First-principles data

[transition-state theory on r2SCAN+rVV10] Si(111) with a full layer of Cl, one on each top Si atom, etch step (*Si)3SiCl + H(g) → (*Si)2SiHCl + *Si• (H• breaking the Si-Si back bond), 1.15 nm² cell (remark: this method missed its lab check on barriers; semilocal DFT tends to lower or remove radicals' barriers; the saddle may be that of another motion): base-10 logarithm of the forward rate per unoccupied site in s⁻¹, from the gas at 1 Torr, 25 °C = 1.6, base-10 logarithm of the forward rate per unoccupied site in s⁻¹, from the gas at 1 Torr, 250 °C = 3.1, base-10 logarithm of the forward rate per unoccupied site in s⁻¹, from the gas at 1 Torr, 600 °C = 3.9
[transition-state theory on rev-vdW-DF2//r2SCAN+rVV10] hydroxylated α-cristobalite SiO2(101) with 4.9 single silanols per nm², reaction O-Ni(EtCp)* + H2O → O-Ni(OH)* + EtCpH (co-reactant's ligand exchange; following O-H* + Ni(EtCp)2 → O-Ni(EtCp)* + EtCpH; the grafted Ni is bonded to one O and one OH of the surface), 1.63 nm² cell (remark: r2SCAN+rVV10 missed its lab check on barriers; a lower path may exist; the products lie above the transition state): log10 of the rate in s⁻¹ per unoccupied site for gas-phase reactant at 1 Torr crossing the barrier at 100 °C = -6.1, log10 of the rate in s⁻¹ per unoccupied site for gas-phase reactant at 1 Torr crossing the barrier at 200 °C = -4.4, log10 of the rate in s⁻¹ per unoccupied site for gas-phase reactant at 1 Torr crossing the barrier at 300 °C = -3.3, log10 of the rate in s⁻¹ per unoccupied site for gas-phase reactant at 1 Torr crossing the barrier at 400 °C = -2.5, common logarithm of the rate constant in s⁻¹ for the adsorbed reactant to cross the barrier at 100 °C = -4.1, common logarithm of the rate constant in s⁻¹ for the adsorbed reactant to cross the barrier at 200 °C = -0.6
[transition-state theory on rev-vdW-DF2//r2SCAN+rVV10] otherwise H-covered Ge(110), reaction SiF4(g) → SiF3* + F* (dissociative adsorption) at two bonded surface atoms (bare Ge and bare Ge), 1.36 nm² cell (remark: r2SCAN+rVV10 missed its lab check on barriers; a higher saddle may lie on the way): log10 of the rate in s⁻¹ per unoccupied site for gas-phase reactant at 1 Torr crossing the barrier at 300 °C = -4.9, log10 of the rate in s⁻¹ per unoccupied site for gas-phase reactant at 1 Torr crossing the barrier at 400 °C = -3.9, log10 of the rate in s⁻¹ per unoccupied site for gas-phase reactant at 1 Torr crossing the barrier at 500 °C = -3.1, common logarithm of the rate constant in s⁻¹ for the adsorbed reactant to cross the barrier at 300 °C = 3.8
[transition-state theory on RPBE//r2SCAN+rVV10] β-Si3N4(0001) with 6.0 NH2 and 6.0 NH per nm², etch step (*N)SiF3 + PF3(g) → *N(PF2) + SiF4(g) (PF3 breaking the last Si-N back bond; once the site has reacted with 2 HF), 1.50 nm² cell (remark: r2SCAN+rVV10 missed its lab check on barriers): log10 of the forward rate per vacant site (s⁻¹) from the gas at a reactant partial pressure of 1 Torr and 25 °C = -41.3, log10 of the forward rate per vacant site (s⁻¹) from the gas at a reactant partial pressure of 1 Torr and 250 °C = -23.3, log10 of the forward rate per vacant site (s⁻¹) from the gas at a reactant partial pressure of 1 Torr and 600 °C = -13.6